First-principles data

Crystal	Case	Theory	Remark	Result
bond scission in SiCl3I* yielding SiCl2I* + Cl* on hexagonal MoSi2(10-11) terminated by Si atoms	-	harmonic transition-state theory on optB88-vdW//rev-vdW-DF2	the same calculation in rev-vdW-DF2 missed its lab check on barriers; the surface itself rearranges	log10 of the forward rate constant in s⁻¹ (200 °C) 3.9; log10 of the forward rate constant in s⁻¹ (300 °C) 5.4; log10 of the forward rate constant in s⁻¹ (400 °C) 6.5; log10 of the backward rate constant in s⁻¹ (300 °C, per site at unit coverages) -3.3; log10 of the reaction probability per collision from the gas (300 °C) -5.9
gaseous SiHMe2	name: hydridodimethylsilicon	B2GP-PLYP-D3(BJ)//ωB97X-D3(BJ)	not checked against measurements	vertical ionization energy 7.64 eV; adiabatic ionization energy 6.66 eV; vertical electron affinity 0.25 eV; anion vertical detachment energy 1.36 eV